DFT results

| compound | space group | case | method | remark | surface energy [J/m2] |
|---|---|---|---|---|---|
| Ta9Au2(10-11) slab | R-3m, no. 166 | - | r2SCAN | - | 2.5 |
| K2S2O7(010) slab | C2/c, no. 15 | - | r2SCAN | - | 0.2 |
| Zn2BeS3(010) slab | Cc, no. 9 | - | r2SCAN+rVV10 | - | 0.7 |
| Cs2Rh2Cu4As5(001) slab | I4/mmm, no. 139 | - | r2SCAN | - | 0.3 |
| Sr2Si3O8(100) slab | P2_1/c, no. 14 | - | r2SCAN | - | 0.9 |
| TaMo3N6 | P63/mcm | (10-13) surface | r2SCAN | - | 2.0 |
| Ti2TaC2N(01-12) slab | P-3m1, no. 164 | - | r2SCAN | - | 1.7 |
| Cs2Ba4CuZn4Ge4Si25(211) slab | I-4, no. 82 | - | r2SCAN | - | 0.9 |
| ScAl2BO6(111) slab | Pnma, no. 62 | - | r2SCAN | - | 1.7 |
| TaPt5(010) slab | Cmmm, no. 65 | - | r2SCAN | - | 1.7 |
| tetragonal Fe2B(111) slab | I4/mcm, no. 140 | - | r2SCAN | - | 2.8 |
| BaLaRuGeO | P4/nmm | (001) surface | r2SCAN | - | 0.3 |
| Fe2Cr2O9 | C2/c | (110) surface | r2SCAN+U+rVV10 | perhaps lowered by a distortion | 0.3 |
| LiGa2Al3O8(100) slab | P4_332, no. 212 | - | r2SCAN | - | 1.7 |
| PaTa(102) slab | P4/nmm, no. 129 | - | r2SCAN | - | 1.9 |
| AgCu2PSe4(102) slab | I-42m, no. 121 | - | r2SCAN | - | 0.4 |